First-principles data

DFT-PBEsol predicts that TiAg$_{2}$BeS$_{4}$ (I-42m, no. 121) (uniaxial [100] strain of -2%) has an energy relative to the unstrained structure of 0.832 meV atom⁻¹ and a uniaxial stress (tension positive) of -0.667 GPa. TM gives rutile stannic oxide ((100)-plane biaxial strain: +2%, cell clamped out of plane) an energy relative to the unstrained structure of 12.36 meV atom⁻¹ and a ⟨σ$_{∥}$⟩ (tension positive) of 8.460 GPa.